Simulation summary

DFT (r2SCAN) run on Sr3Co(CN)3 in P63/m, (11-20) surface, ending in N (out of SrN) over Sr (out of SrN), N (out of SrN), C, Sr (out of SrN) and SrCN finished: surface energy per unit area = 0.69 J m⁻²
DFT (r2SCAN) run on TmRhSn in P-62m, (10-10) surface, ending in half a plane of TmRhSn over Sn finished: surface energy per unit area = 1.45 J m⁻²
DFT (r2SCAN) run on scheelite HfGeO4, (001) surface plane, outermost layer 2 O, subsurface HfGe finished: surface energy per unit area = 1.19 J m⁻²
DFT (r2SCAN) run on hexagonal NaNbS2 in P63/mmc, No. 194, (10-10) surface plane, outermost layer half a plane of NaNb, subsurface S finished: surface energy per unit area = 1.39 J m⁻²
DFT (r2SCAN) run on SrMg9Al2 in I41/amd, (100) surface, ending in half a plane of SrMgAl over 2 Mg finished: surface energy per unit area = 0.78 J m⁻²
DFT (r2SCAN) run on monoclinic BaYAgO3 in P21/m, No. 11, (100) surface plane, outermost layer Ba, subsurface O finished: surface energy per unit area = 0.90 J m⁻²
DFT (r2SCAN) run on trigonal Sr3Al3Ge2SbO14 in P321, No. 150, (10-10) surface plane, outermost layer O, subsurface Sr finished: surface energy per unit area = 1.13 J m⁻²
DFT (r2SCAN) run on monoclinic PbBiVO5 in C2/m, No. 12, (110) surface plane, outermost layer Bi, subsurface O finished: surface energy per unit area = 0.32 J m⁻²
DFT (r2SCAN) run on Mg3V2O8 in Cmce, (010) surface, ending in half a plane of MgO2 over VO2 finished: surface energy per unit area = 1.24 J m⁻²
r2SCAN+rVV10 run on C12H16CuN4O4 in P21/c, (011) surface, ending in H over 4 H (out of CH4), C (out of CH4) and C2H finished: surface energy per unit area = 0.15 J m⁻²
DFT (r2SCAN) run on monoclinic SrCu2(SeO3)2Cl2 in P21, No. 4, (100) surface plane, outermost layer O, subsurface SrSeCl finished: surface energy per unit area = 0.45 J m⁻²
r2SCAN+rVV10 run on hexagonal CdS in P63mc, No. 186, (10-10) surface plane, outermost layer CdS, subsurface CdS finished: surface energy per unit area = 0.85 J m⁻²
r2SCAN+rVV10 run on tetragonal VTe4 in P4/mcc, No. 124, (101) surface plane, outermost layer Te, subsurface Te and V finished: surface energy per unit area = 0.37 J m⁻²
DFT (r2SCAN) run on Ba5Ag2 in C2/c, (100) surface, ending in Ba over Ag finished: surface energy per unit area = 0.36 J m⁻²
DFT (r2SCAN) run on orthorhombic La4Pt2Bi in Cmcm, No. 63, (010) surface plane, outermost layer half a plane of La, subsurface La finished: surface energy per unit area = 0.98 J m⁻²
DFT (r2SCAN) run on tetragonal Fe2Rh4ZnGa in P4/mmm, No. 123, (101) surface plane, outermost layer half a plane of ZnGa, subsurface 2 Rh finished: surface energy per unit area = 2.57 J m⁻²
DFT (r2SCAN) run on orthorhombic HoCoGe2 in Cmcm, No. 63, (010) surface plane, outermost layer Ge, subsurface Ho finished: surface energy per unit area = 1.44 J m⁻²
DFT (r2SCAN) run on orthorhombic YMg2Pt in Cmcm, No. 63, (010) surface plane, outermost layer Y, subsurface 2 Mg finished: surface energy per unit area = 0.98 J m⁻²
DFT (r2SCAN) run on tetragonal WO3 in P-421m, No. 113, (100) surface plane, outermost layer half a plane of O, subsurface half a plane of O and W finished: surface energy per unit area = 0.89 J m⁻²
DFT (r2SCAN) run on NASICON-type CaTi4(PO4)6, (10-14) surface plane, outermost layer O, subsurface Ti2O3, O and PO finished: surface energy per unit area = 0.95 J m⁻²
r2SCAN+U run on triclinic FeVMoO7 in P-1, No. 2, (100) surface plane, outermost layer O, subsurface O and Fe finished: surface energy per unit area = 0.48 J m⁻²
DFT (r2SCAN) run on orthorhombic CaPtGa in Pnma, No. 62, (101) surface plane, outermost layer Ca2Pt, subsurface Ga finished: surface energy per unit area = 0.82 J m⁻²
DFT (r2SCAN) run on tetragonal Sr2Pt3AuGa4 in P-4m2, No. 115, (112) surface plane, outermost layer PtGa, subsurface Sr2PtAuGa2 finished: surface energy per unit area = 0.89 J m⁻²
DFT (r2SCAN) run on tetragonal BaY2PtO5 in P4/mbm, No. 127, (101) surface plane, outermost layer Y, subsurface O finished: surface energy per unit area = 1.34 J m⁻²
DFT (r2SCAN) run on triclinic Ti4GeSi7 in P-1, No. 2, (001) surface plane, outermost layer 2 Ti, subsurface 2 Si and GeSi finished: surface energy per unit area = 1.83 J m⁻²
DFT (r2SCAN) run on Ca2Pd6Ge in C2/m, (001) surface, ending in 3 Pd over Ca finished: surface energy per unit area = 1.02 J m⁻²
DFT (r2SCAN) run on monoclinic SrP7 in P21/c, No. 14, (001) surface plane, outermost layer P, subsurface P, P, P, P and P finished: surface energy per unit area = 0.70 J m⁻²
DFT (r2SCAN) run on BaGe(AsO4)2 in C2/m, (001) surface, ending in half a plane of Ba over O finished: surface energy per unit area = 0.79 J m⁻²
DFT (r2SCAN) run on tetragonal Y2CdGe2 in P4/mbm, No. 127, (110) surface plane, outermost layer half a plane of Cd, subsurface Y finished: surface energy per unit area = 1.22 J m⁻²
DFT (r2SCAN) run on orthorhombic Sm3Tl5 in Cmcm, No. 63, (111) surface plane, outermost layer Sm, subsurface Sm and 2 Tl finished: surface energy per unit area = 0.77 J m⁻²
DFT (r2SCAN) run on KY2CuS4 in Cmcm, (130) surface, ending in half a plane of Cu over K finished: surface energy per unit area = 0.50 J m⁻²
DFT (r2SCAN) run on monoclinic Zn(N3)2 in C2, No. 5, (20-1) surface plane, outermost layer half a plane of N, subsurface N finished: surface energy per unit area = 0.32 J m⁻²